[PBEsol on r²SCAN+rVV10 geometries] substrate-free ZrO₂ film with a thickness of 6 cation layers, cut parallel to the (101) plane of the polar Pca21 crystal, polar axis c, with 3 H2O taken up on each face and 1 × (H⁺ taken off on the positive face and H⁺ added on the negative face) per 37 Å² cell (remark: not checked against measurements; the bare film is only metastable): H₂O uptake energy per cell with respect to the clean slab (negative values favor uptake) = -8.741 eV